{"compound": "tetragonal BaO₂ (110) on top of monoclinic Ag₂ZnSiO₄ (010)", "method": "r²SCAN+rVV10 with HSE06 band edges", "valence offset (film less substrate) [eV]": 0.58, "conduction offset (film less substrate) [eV]": 2.26}